formula & symmetry & theory & result \\
\hline
Ba2MnIrO6 & Fm-3m & r2SCAN+U & pressure coefficient of the band gap dE_g/dP -43.6 meV/GPa; calculated V(dE_g/dV) 5.75 eV; calculated dE_g^dir/d ln V 6.57 eV; d ln μ/d ln V of the magnetic moment μ 0.39; B 132 GPa \\
La$_{3}$BiSb$_{2}$ & Immm & r2SCAN+rVV10 & DOS-weighted average of E − E$_{F}$ over occupied Bi 6p states -1.56 eV; Sb 5s electron count per atom (filled states) 1.5; DOS-weighted average of E − E$_{F}$ over occupied Sb 5s states -8.50 eV; Sb 5p electron count per atom (filled states) 3.8; DOS-weighted average of E − E$_{F}$ over occupied Sb 5p states -1.69 eV \\
SrZn$_{2}$Ge$_{2}$ & I4/mmm & DFT-r2SCAN & ρλ along the worst axis 41.0 ×10⁻¹⁶ Ω m² \\
C$_{4}$H$_{14}$N$_{2}$O$_{6}$S$_{2}$Zn & C2/c & r2SCAN+rVV10 & formation energy from the elements -0.6 eV atom⁻¹ \\